Computed values

r2SCAN+rVV10 run on In4BiP3 (space group Amm2) finished: volume = 28.3 Å³ per atom
r2SCAN+U run on MnCrF5 (space group C2/c) finished: shear modulus = 37 GPa, Young's modulus = 96 GPa
r²SCAN run on HoGeSi (space group Cmcm, No. 63) finished: volume = 20.4 Å³ per atom
r2SCAN+U run on V4LiO10 (space group Pmn2_1, No. 31) finished: bulk modulus = 55 GPa
HSE06 run on MnMoN2 (space group Pbcm) finished: calculated least direct gap = 1.65 eV
r²SCAN run on Tc2LaSi2 (space group Imma, No. 74) finished: resistivity at 300 K = 47.7 μΩ cm
r²SCAN run on Nb5TiC6 (space group C2/m, No. 12) finished: net magnetic moment = 0.00 μB per atom
r²SCAN run on Fe2TlSe2 (space group Cmcm, No. 63) finished: formation energy = -0.37 eV per atom
r²SCAN run on AlLa3Ge3 (space group Imm2, No. 44) finished: volume = 25.7 Å³ per atom
r²SCAN run on Co9CeGe4 (space group I4/mcm, No. 140) (remark: the magnetic order is undecided) finished: net magnetic moment = 0.99 μB per atom
HSE06, on the structure from r2SCAN+U, of the electrons alone, at long wavelengths run on V4Ti2O9 (space group P-3c1, No. 165) finished: birefringence = 1.115, refractive index = 3.029
r²SCAN run on Al4Ti8C3O (space group P6_3/mmc, No. 194), temperature: 300, grain: 20 (remark: without scattering by electrons; metallic, and in good metals electrons carry most of the heat; the lattice part leaves out scattering by electrons, so may be too high) finished: lattice thermal conductivity in its best direction at 300 K by the Boltzmann equation in r2SCAN = 20.22 W/(m K), mean lattice thermal conductivity with one isotope of each element at 300 K by the Boltzmann equation in r2SCAN = 19.93 W/(m K), lattice thermal conductivity along a at 300 K by the Boltzmann equation in r2SCAN = 20.22 W/(m K), lattice thermal conductivity along b at 300 K by the Boltzmann equation in r2SCAN = 20.22 W/(m K), lattice thermal conductivity along c at 300 K by the Boltzmann equation in r2SCAN = 16.58 W/(m K)